DFT results

compound; symmetry; system; functional; remark; photon energy at which the absorption coefficient reaches 1 μm⁻¹ [eV]
KMgSiP2; C2/m; -; r2SCAN+rVV10 with independent particles and r2SCAN+rVV10's gap, where absorption reaches 1 per μm; -; 1.53
KP2N3F2; Pnc2; gap: HSE06, wavelength: 589, thickness: 500; r2SCAN with independent particles and HSE06's gap, where absorption reaches 1 per μm; -; 6.40
In2SnI4; Cmmm; -; r2SCAN+rVV10 with independent particles and HSE06's gap, where absorption reaches 1 per μm; by direct transitions alone, 0.52 eV above the indirect gap; 1.83
ordered SnSe0.5S0.5; Pmn2_1; -; r2SCAN+rVV10 with independent particles and HSE06's gap, where absorption reaches 1 per μm; by direct transitions alone, 0.45 eV above the indirect gap; 1.48